Computed values

Task: estimate the r2SCAN on HSE06 geometries result for an aluminum-on-silicon substitution complexed with a beryllium-on-silicon substitution in 4H-CSi (P6₃mc, no. 186) (4H polytype, charge 0, spin 1/2, on the hexagonal site of Si and the quasi-cubic site of Si, about Cs symmetry, nucleus: C with 1 Be at 1.80 Å and 3 Si at 1.87 to 1.89 Å, 3.16 Å from the atom with the most spin) (remark: the ground state is unsure; may be spin-contaminated; rough, as it's sensitive to the k-mesh; in a test radical the isotropic part was over 25% off the all-electron value).
Answer: isotropic ¹³C hyperfine coupling a 14.0 MHz and axial ¹³C hyperfine coupling b (A∥ = a + 2b) 0.67 MHz

Q: What does hybrid DFT (HSE06) give for a substitutional mercury impurity in C (Fd-3m, no. 227) (charge 0, spin 1, about C2v symmetry, nucleus: C with 4 C at 1.49 to 1.57 Å, 1.49 Å from the atom with the most spin, mean of 4 alike)?
A: The isotropic ¹³C hyperfine coupling a is -9.88 MHz, the axial ¹³C hyperfine coupling b (A∥ = a + 2b) is 0.67 MHz, the net spin on the atom (in its Voronoi cell) is 0.000 electrons, the net s spin on the atom (in its PAW sphere) is -0.003 electrons and the net p spin on the atom (in its PAW sphere) is -0.009 electrons.